At the DFT-HSE06 level, substitutional boron on the nitrogen site in anosovite-type tantalum(V) nitride (Wyckoff position 4c, coordinated by 4 Ta at an average distance of 2.14 Å) shows a closest boron–nitrogen distance, charge state +6 of 1.47 Å, a boron displacement from the lattice site in the +6 charge state of 3.20 Å, a closest boron–nitrogen distance, charge state +5 of 1.47 Å, a boron displacement from the lattice site in the +5 charge state of 3.20 Å, a closest boron–nitrogen distance, charge state +2 of 1.43 Å and a boron displacement from the lattice site in the +2 charge state of 2.30 Å.

According to DFT-HSE06, boron in an interstitial position in wurtzite gallium nitride (remark: this charge state isn't settled) has a closest boron–nitrogen distance, charge state +3 of 1.50 Å, a closest boron–nitrogen distance, charge state +1 of 1.28 Å, a closest boron–nitrogen distance, charge state 0 of 1.32 Å and a closest boron–nitrogen distance, charge state -1 of 1.39 Å.

According to DD-RSH-CAM, substitutional boron on the silicon site in beta-silicon nitride (P63/m, No. 176) has a closest boron–nitrogen distance, charge state +1 of 1.56 Å, a boron displacement from the lattice site in the +1 charge state of 0.07 Å, a closest boron–nitrogen distance, charge state 0 of 1.58 Å, a boron displacement from the lattice site in the 0 charge state of 0.12 Å, a closest boron–nitrogen distance, charge state -1 of 1.60 Å and a boron displacement from the lattice site in the -1 charge state of 0.02 Å.

According to DFT-r2SCAN, boron in an interstitial position in ordered Sc0.125Al0.875N (Cm, No. 8) (atomically ordered alloy) has a closest boron–nitrogen distance, charge state +3 of 1.46 Å, a closest boron–nitrogen distance, charge state +2 of 1.53 Å, a closest boron–nitrogen distance, charge state +1 of 1.58 Å, a closest boron–nitrogen distance, charge state -1 of 1.40 Å, a closest boron–nitrogen distance, charge state -2 of 1.45 Å and a closest boron–nitrogen distance, charge state -3 of 1.57 Å.